{"formula": "single Nb atom inserted into an amorphous SiN:H network with 20 at.% H", "case": "charge 0, mean over cells' lowest sites", "xc": "PBEsol on r2SCAN geometries", "remark": "not checked against measurements; the glass is a bond-switching model", "solution energy (against bulk Nb) [eV]": 1.36, "solution energy (against a free Nb atom) [eV]": -6.35}
{"formula": "TaC (tantalum(IV) carbide)", "sg": "No. 225", "case": "Ga(Ta) center", "xc": "RPBE on r2SCAN geometries", "remark": "not checked against measurements", "solution energy (against bulk Ga and bulk Ta) [eV]": 3.77}
{"formula": "Re", "sg": "P63/mmc", "case": "In on Re's site", "xc": "PBEsol on r2SCAN geometries", "remark": "not checked against measurements", "solution energy (against bulk In) [eV]": 1.66}
{"formula": "interstitial Ca in borosilicate glass at 4 B : 15 Si", "case": "charge 0, mean over cells' lowest sites", "xc": "DD-PBE0 on r2SCAN geometries", "remark": "not checked against measurements; the glass is a bond-switching model", "solution energy (against a free Ca atom) [eV]": -2.23}
{"formula": "interstitial Be in organosilicate glass (SiCOH) with a CH3/Si ratio of 2/3", "case": "charge 0, mean over cells' lowest sites", "xc": "DD-PBE0 on r2SCAN geometries", "remark": "not checked against measurements; the glass is a bond-switching model", "solution energy (against a free Be atom) [eV]": -2.65}
{"formula": "ZrSi2 (zirconium disilicide)", "sg": "No. 63", "case": "K(Si) center, the lowest of the inequivalent sites, rich limits set by the pure elements or spontaneous vacancies, ignoring other compounds", "xc": "DFT-r2SCAN", "remark": "not checked against measurements", "solution energy (Zr-rich, K from bulk K) [eV]": 3.29, "solution energy (Si-rich, K from bulk K) [eV]": 4.08}
{"formula": "an extra Y atom in amorphous silicon oxycarbide with 9% C and no H", "case": "charge +1, Fermi level at mid-gap, mean over cells' lowest sites", "xc": "DFT-r2SCAN", "remark": "not checked against measurements; the glass is a bond-switching model", "solution energy (against bulk Y) [eV]": -1.63, "solution energy (against a free Y atom) [eV]": -5.74}
{"formula": "HfC (hafnium(IV) carbide)", "sg": "No. 225", "case": "Rh(Hf) center, rich limits set by the pure elements or spontaneous vacancies, ignoring other compounds", "xc": "RPBE on r2SCAN geometries", "remark": "not checked against measurements", "solution energy (Hf-rich, Rh from bulk Rh) [eV]": 3.47, "solution energy (C-rich, Rh from bulk Rh) [eV]": 2.35}
{"formula": "single Pt atom inserted into an amorphous SiN:H network with 20 at.% H", "case": "charge -1, Fermi level at mid-gap, mean over cells' lowest sites", "xc": "HSE06 on r2SCAN geometries", "remark": "not checked against measurements; the glass is a bond-switching model; the glass settled further in some cells; charge or spin leaves the guest in some cells", "solution energy (against a free Pt atom) [eV]": -3.55}
{"formula": "V2AlC (vanadium aluminium carbide)", "sg": "No. 194", "case": "B(i) center, most stable site, B next to 3 Al and 3 V, B taken from B2H6 with release of H2", "xc": "r2SCAN+rVV10 on rescaled r2SCAN geometries", "remark": "not checked against measurements", "solution energy (without zero-point energy) [eV]": 1.84, "solution energy (with zero-point energy from r2SCAN) [eV]": 1.48}
{"formula": "NiSi", "sg": "Pnma", "case": "Ca on Si's site, rich limits set by the pure elements or spontaneous vacancies, ignoring other compounds", "xc": "optB86b-vdW on r2SCAN geometries", "remark": "not checked against measurements", "solution energy (Ni-rich, Ca from bulk Ca) [eV]": 0.43, "solution energy (Si-rich, Ca from bulk Ca) [eV]": 1.41}
{"formula": "NbC (columbium carbide)", "sg": "No. 225", "case": "oxygen trapped by the carbon vacancy, O next to 6 Nb, including the vacancy's formation, O taken from O2 gas, removed C referred to the pure element", "xc": "RPBE on rescaled r2SCAN geometries", "remark": "not checked against measurements; the defect's cell may have distorted, which slightly raises its energy", "solution energy (without zero-point energy) [eV]": -2.31, "solution energy (with zero-point energy from r2SCAN) [eV]": -2.30}
{"formula": "RhAl (rhodium aluminide)", "sg": "No. 221", "case": "Co(Al) center, rich limits set by the pure elements or spontaneous vacancies, ignoring other compounds", "xc": "RPBE on r2SCAN geometries", "remark": "not checked against measurements", "solution energy (Rh-rich, Co from bulk Co) [eV]": 0.20, "solution energy (Al-rich, Co from bulk Co) [eV]": 1.78}
{"formula": "Ni3Si (trinickel silicide)", "sg": "No. 221", "case": "Li(Si) center", "xc": "optB86b-vdW on r2SCAN geometries", "remark": "not checked against measurements", "solution energy (against bulk Li and bulk Si) [eV]": 1.95}
{"formula": "W2C (tungsten hemicarbide)", "sg": "No. 162", "case": "N(i) center, most stable site, N taken from NH3 with release of H2", "xc": "r2SCAN+rVV10 on rescaled r2SCAN geometries", "remark": "not checked against measurements; the lowest interstitial has a host atom off its site, which may take a high barrier to reach; in the undisturbed crystal it would dissolve less, bind to vacancies more strongly and perhaps move faster", "solution energy (without zero-point energy) [eV]": 1.79, "solution energy (with zero-point energy from r2SCAN) [eV]": 1.37}
{"formula": "GeSe2 in the amorphous state", "case": "one CO2 molecule, at one cell's lowest site, centred 3.15 Å from the nearest atom of the undisturbed glass, closest contact C to Se 3.34 Å", "xc": "PBE0-D3(BJ) on r2SCAN+rVV10 geometries", "remark": "not checked against measurements; a learned potential made the glass", "solution energy (from the free gas, negative if bound) [eV]": -0.35}